DFT results

According to r2SCAN, K2Pb6Sc (P-3m1, #164) has a heat of formation of -0.19 eV/atom.

At the r2SCAN level, ThCr2Si2-type As2BaRh2 (I4/mmm, #139) shows a total magnetic moment per atom of 0.00 μB per atom.

According to r2SCAN+rVV10, manganese selenophosphate (R-3, #148) (remark: or more) has an electron effective mass in the heaviest direction of 50 m0.

At the r2SCAN+rVV10 level, Ge3Se2Br2 (Pc) shows a heat of formation of -0.33 eV/atom.